Crystal & Symmetry & Theory & Remark & Energy of mixing from Cs5ClI4 and K5ClI4 in the Immm structure [meV/atom] \\
\hline
Cs4KClI4 & Immm & DFT (PBEsol) & doubtful: the cell and its end members may not have kept one structure & 6.162 \\
Cs2K3ClI4 & Immm & SCAN+rVV10 & doubtful: it includes the strain energy of another functional's geometry & 17.36 \\